Computed values

clean p(2×2)-reconstructed Si(100) surface with asymmetric dimers compared with amorphous SiO$_{2}$ bearing 4.1 OH groups per nm², initial uptake of methylsilane with no inhibitor, precursor at 10 Pa by transition-state theory on r2SCAN+rVV10 (no better than guessing on published processes) (remark: this method missed its lab check on sticking probabilities; first steps on ideal surfaces, not a film's selectivity; one patch of a glass that a learned potential made; the limits are for a further step that takes 1 s or no time; the slab has a lower form; this approach missed its lab check on selectivity; uptake on bare Si may be too low) → log10(uptake rate on bare Si / uptake rate on SiO$_{2}$) at 600 °C (lower bound) 6.7, upper limit of the log10 uptake rate ratio, bare Si vs. SiO$_{2}$, at 600 °C 7.7